Computed values

Calculations on monoclinic ordered In0.5Ga0.5AlO3 (Cm) with GGA-PBEsol (remark: doubtful: the cell and its end members may not have kept one structure) yield a mixing energy relative to GaAlO3 and InAlO3 in the Cm structure of -26.76 meV per atom.